crystal	case	method	remark	mixing enthalpy ΔH_mix with respect to TaS2 and TaTe2 in the same 2D structure [meV atom⁻¹]
S2Ta3Te4	two-dimensional crystal	DFT-PBE	doubtful: it includes the strain energy of another functional's geometry	11.08
S3Ta2Te	two-dimensional crystal	DFT (LDA)	doubtful: it includes the strain energy of another functional's geometry	-17.38
STa2Te3	two-dimensional crystal	revPBE	doubtful: it includes the strain energy of another functional's geometry	-9.06